Calculated properties

Hf2MgNa2S6 in C2/m was studied in r2SCAN, where its G equals 29.4 GPa, its Young's modulus equals 72.4 GPa, its Poisson's ratio equals 0.23, its mass density equals 4.31 g/cc, its K equals 41.7 GPa and its A_U equals 1.0.

PtAgSbS3 in P212121 was studied in r2SCAN, where its G equals 11.3 GPa, its Young's modulus equals 30.1 GPa, its Poisson's ratio equals 0.33, its mass density equals 6.50 g/cc, its K equals 24.3 GPa and its A_U equals 1.9.

Nb5B6 in Cmmm was studied in r2SCAN, where its G equals 213 GPa, its Young's modulus equals 511 GPa, its Poisson's ratio equals 0.20, its mass density equals 7.40 g/cc, its K equals 280 GPa and its A_U equals 0.09.

Within r2SCAN+rVV10, ZnY8Te4Se3 in R-3m is found to have a G of 38.8 GPa, a Young's modulus of 98.0 GPa, a Poisson's ratio of 0.26, a mass density of 5.95 g/cc, a K of 68.6 GPa and an A_U of 1.4.

Within r2SCAN, Al2Cu4TiHf in P4/mmm is found to have a G of 64.2 GPa, a Young's modulus of 168 GPa, a Poisson's ratio of 0.31, a mass density of 7.92 g/cc, a K of 148 GPa and an A_U of 1.3.

SnPd2Y2 in P4/mbm was studied in r2SCAN, where its G equals 33.1 GPa, its Young's modulus equals 89.0 GPa, its Poisson's ratio equals 0.34, its mass density equals 7.72 g/cc, its K equals 95.5 GPa and its A_U equals 0.25.

ZnIn2Te3Se in P1 was studied in r2SCAN+rVV10, where its G equals 17.9 GPa, its Young's modulus equals 45.3 GPa, its Poisson's ratio equals 0.27, its mass density equals 5.65 g/cc, its K equals 32.4 GPa and its A_U equals 1.1.

Experimentally, ScP (Fm-3m) has a density of 3.365 g/cm³ (NaCl type, powder, x-ray density). Within r2SCAN, rock-salt ScP in Fm-3m is found to have a G of 70.0 GPa, a Young's modulus of 171 GPa, a Poisson's ratio of 0.22, a mass density of 3.35 g/cc, a K of 103 GPa and an A_U of 0.30.

RbC2O2 in C2/m was studied in r2SCAN, where its G equals 8.2 GPa, its Young's modulus equals 22.0 GPa, its Poisson's ratio equals 0.33, its mass density equals 2.87 g/cc, its K equals 18.1 GPa and its A_U equals 3.2.

Within r2SCAN, SrGeV2O8 in C2/c is found to have a G of 39.3 GPa, a Young's modulus of 100 GPa, a Poisson's ratio of 0.27, a mass density of 3.93 g/cc, a K of 66.2 GPa and an A_U of 0.97.

Within r2SCAN+U, LaNiF5 in C2/c is found to have a G of 26.3 GPa, a Young's modulus of 71.5 GPa, a Poisson's ratio of 0.36, a mass density of 4.35 g/cc, a K of 82.0 GPa and an A_U of 6.6.

Within r2SCAN, InAuAg in I4mm is found to have a G of 14.3 GPa, a Young's modulus of 40.8 GPa, a Poisson's ratio of 0.42, a mass density of 12.1 g/cc, a K of 84.7 GPa and an A_U of 5.7.

CoLaF5 in C2/c was studied in r2SCAN+U, where its G equals 24.8 GPa, its Young's modulus equals 67.4 GPa, its Poisson's ratio equals 0.36, its mass density equals 4.24 g/cc, its K equals 79.9 GPa and its A_U equals 6.6.

Within r2SCAN+rVV10, C12H11NO3S2 in P21 is found to have a G of 4.4 GPa, a Young's modulus of 11.4 GPa, a Poisson's ratio of 0.31, a mass density of 1.47 g/cc, a K of 9.9 GPa and an A_U of 1.1.

SnPdMg3 in Pmma was studied in r2SCAN, where its G equals 24.3 GPa, its Young's modulus equals 64.0 GPa, its Poisson's ratio equals 0.32, its mass density equals 4.80 g/cc, its K equals 57.0 GPa and its A_U equals 0.88.

Within r2SCAN, Ga5Ho3O12 in Ia-3d is found to have a G of 92.2 GPa, a Young's modulus of 237 GPa, a Poisson's ratio of 0.28, a mass density of 7.51 g/cc, a K of 181 GPa and an A_U of 0.02.